Calculated properties

Within HSE06 hybrid DFT, Li3OCl in Pm-3m (+0.75% biaxial strain in the (111) plane) is found to have a calculated energy band gap of 6.43 eV.